First-principles data

OsRuNaKO6 (space group #186) by HSE06 -> computed smallest direct band-gap energy E_g,dir 1.18 eV
IrBa3 (space group #63) by optB86b-vdW -> density ρ 6.27 g/cm3, E_hull (compound itself excluded from the hull) 29 meV per atom, density of states at the Fermi level 0.84 per eV per atom
Ba2HfNbO6 (space group Fm-3m) by r²SCAN+rVV10, from the Fermi surface -> directionally averaged Drude plasma energy 3.38 eV
Ge10Se3 (space group #204) by HSE06 -> computed smallest direct band-gap energy E_g,dir 1.12 eV, computed E_g (with SOC) 0.95 eV
Cr2BaP2 (space group #139), double counting: fixed, bands: r2scan, kelvin: 600 by r²SCAN+DMFT at 600 K with a fixed double counting, paramagnetic, with an assumed rate for phonons -> ρ_DMFT(600 K) 291 μΩ cm, Seebeck coefficient S at T = 600 K from dynamical mean-field theory -3 μV/K
V2Ti2BeMgO8 (space group #4) by r²SCAN+U with independent particles and r²SCAN+U's gap, where absorption reaches 1 per μm -> E(α = 1 μm⁻¹) 0.68 eV
PbSr3S4 (space group #139) by r²SCAN+rVV10 -> computed smallest direct band-gap energy E_g,dir 2.08 eV
ZnNiAu6O12 (space group R-3m), temperature: 300, grain: 50 by Boltzmann equation in PET-MAD, on a structure that the potential relaxed and DFT didn't -> relative weight of the Wigner coherence term in κ_lat at 300 K (BTE with an ML interatomic potential) 1.59 %, Γ_4ph/Γ_total of heat-carrying modes (300 K, BTE, ML potential) 5.5 %, thermal-conductivity-weighted median phonon mean free path at 300 K from the BTE with a machine-learning interatomic potential 195.8 nm, aa component of the lattice thermal conductivity tensor at 300 K (phonon Boltzmann equation, ML interatomic potential) 20.51 W/(m K), lattice thermal conductivity along the b axis at 300 K from the Boltzmann transport equation with a machine-learning potential 20.51 W/(m K), c-axis κ_lat at 300 K from Boltzmann transport with a machine-learned force field 20.67 W/(m K)
(C2H6)(CH4)(HCl)2(PBrF2) (space group #1), (100)-oriented surface by r²SCAN+rVV10 (remark: perhaps lowered by a distortion) -> surface energy γ 0.1 J m⁻²
(NO)2(B2F7)(BF4) (space group C2) by HSE06 -> computed bandgap energy 5.1 eV
Sc2TiN3 (space group P-3m1) by r²SCAN -> V/N 11 A^3/atom
SnInNaP2 (space group #160), temperature: 300, mass of: Na, mass: 1.0 by Boltzmann equation in r²SCAN+rVV10, with Na's mass set to 1 -> average lattice thermal conductivity at 300 K (BTE, r2SCAN) with the atomic mass of one element changed 8.38 W/(m K), maximum directional κ_L at 300 K from the r2SCAN phonon Boltzmann transport equation with one element's mass modified 10.77 W/(m K), lattice thermal conductivity along the least conductive direction at 300 K (BTE, r2SCAN, one element's atomic mass modified) 3.60 W/(m K), κ_L,max/κ_L,min at 300 K (r²SCAN, BTE, mass of one element modified) 2.99, direction-averaged κ_L at 300 K without isotope scattering (r2SCAN phonon BTE, modified atomic mass for one element) 8.68 W/(m K), average phonon linewidth-to-frequency ratio at 300 K from the r2SCAN Boltzmann transport equation with the mass of one element modified 2.02 %
Ta3HfN4 (space group #187) by r²SCAN -> ħω_p (minimum over directions) 2.72 eV, largest principal plasma frequency 3.98 eV, resistivity × mean free path (ρλ) 15.1 10⁻¹⁶ Ω m², ρ × λ (best axis) 12.3 10⁻¹⁶ Ω m², ρλ figure of merit along the least favorable axis 27.3 10⁻¹⁶ Ω m², r.m.s. velocity on the Fermi surface 3.57 10⁵ m/s
ThCr2Si2-type Ir2PrSi2 (104) by r²SCAN -> surface energy γ 1.7 J m⁻²
TiKSiO4F (space group #33) by r²SCAN -> bulk modulus B_0 79 GPa
Ga3Al5O12 (space group Pm), temperature: 300 by Boltzmann equation in r²SCAN -> κ_l,avg at T = 300 K (r²SCAN) 21.9 W/(m K), lowest principal lattice thermal conductivity at 300 K from the phonon Boltzmann equation with r2SCAN force constants 13.96 W/(m K), max-to-min anisotropy ratio of the phonon thermal conductivity at 300 K from r²SCAN BTE calculations 2.37, average phonon linewidth-to-frequency ratio at 300 K from the Boltzmann transport equation with r2SCAN 0.86 %, Wigner coherence term as a fraction of the total lattice thermal conductivity at 300 K (r2SCAN, Boltzmann transport) 2.15 %